Simulation summary

As8Ga5In3 (space group No. 6), cadmium-for-indium substitution (site 1 of 3), 1 in 6 by r²SCAN => substitution energy 0.95 eV
Al3MnSc3Si2(10-10) (space group No. 189), 22.8 Å film by LDA (remark: not the ground state) => net moment 0.17 μB/atom
ClSe13Y21 (space group No. 143) by r2SCAN+rVV10 => density of states within about 0.4 eV of the Fermi level 0.659 states/eV per atom
Ag3AlO6Sc2 (space group No. 12) by PBEsol => mean electronic relative permittivity 6.128, onset of strong absorption (10 per μm) 2.740 eV, reflectance at 589 nm 22.51 %, refractive index at 589 nm 2.805, extinction coefficient at 589 nm 0.000, refractive index at 193 nm 1.569
CuIr(100) (space group No. 12), 4.3 Å film by PBEsol => work function 5.33 eV
Ag2Ga (space group No. 10) by PET-MAD-S 1.6 (machine-learned potential) => volume 17.0 Å³/atom
AlNiRh2 (space group No. 225) by HSE06 => calculated band gap 0.00 eV
AlBaGa2Zn (space group No. 119), neutral aluminum-on-gallium antisite defect, 25-atom cell by SOGGA => density of states within about 0.4 eV of the Fermi level 0.346 states/eV per atom
Co2NiPd (space group No. 119) by EAM (force field) => bulk modulus 167 GPa
Ag2CaGa2(100) (space group No. 129), 4.3 Å film by GAM => work function 3.78 eV
AlN2Ti(11-20) (space group No. 166), 8.7 Å film by r²SCAN => density of states within about 0.2 eV of the Fermi level 0.424 states/eV per atom
AsCsS3 (space group No. 71) by r²SCAN => shear modulus (Hill average) 4.74 GPa, Young's modulus (Hill average) 12.09 GPa, Poisson's ratio (Hill average) 0.276, longitudinal speed of sound in a polycrystal 2.218 km/s, transverse speed of sound in a polycrystal 1.234 km/s, elastic Debye temperature 128.3 K
AlOY3 (space group No. 166) by HSE06 => density of states within about 0.4 eV of the Fermi level 0.520 states/eV per atom
Au3Cu3Ga(0001) (space group No. 176), 11.2 Å film by r²SCAN => density of states within about 0.2 eV of the Fermi level 0.317 states/eV per atom
Hf2Rh3Y (space group No. 123) by HISS => density of states within about 0.4 eV of the Fermi level 0.455 states/eV per atom
AlNi3Ta2(10-10) (space group No. 194), 12.6 Å film by EAM (force field) => surface energy 2.12 J/m2
Ga3Y (space group No. 221), neutral yttrium interstitial, 32-atom cell, Y-rich by LDA (remark: doubtful: it includes the strain energy of another functional's geometry) => defect formation energy -0.84 eV
AgInSn (space group No. 216) by HSE06 => calculated band gap 0.00 eV
Au9AgIn2 (space group P4/mmm), neutral In interstitial, 24-atom cell, from the pure elements by HSE06 (remark: doubtful: it includes the strain energy of another functional's geometry) => defect formation energy 3.76 eV
BaGa2In2(100) (space group No. 139), 4.7 Å film by MS-B86bl (remark: doubtful: it includes the strain energy of another functional's geometry) => surface energy 0.60 J/m2
AgSeY2(001) (space group No. 63), 6.2 Å film by HSE06 (remark: doubtful: it includes the strain energy of another functional's geometry) => surface energy 1.00 J/m2
AuZnZr2 (space group No. 139), indium-for-zinc substitution, 1 in 8 by r2SCAN+rVV10 => density of states within about 0.4 eV of the Fermi level 0.897 states/eV per atom
Cl4Cs2I2Nb (space group No. 139), neutral iodine vacancy, 36-atom cell, from the pure elements by PET-MAD-S 1.6 (machine-learned potential) => defect formation energy 2.13 eV
As2GaIn (space group No. 146), neutral arsenic interstitial, 32-atom cell, from the pure elements by LDA (remark: doubtful: it includes the strain energy of another functional's geometry) => defect formation energy 1.63 eV